{"compound": "Ni at the Σ9 (221)[1-10] symmetric tilt grain boundary in fcc Cu", "system": "substituting for Cu 1.6 Å from the boundary plane, one solute atom per 0.77 nm²", "method": "r²SCAN", "remark": "this method missed its lab check", "segregation energy ΔE_seg from a bulk Cu substitutional site (negative if bound) [eV]": 0.08}